DFT results

* Zn5S3SeTe [R3m]: Stillinger-Weber (force field) atomic volume 22.4 Å³ per atom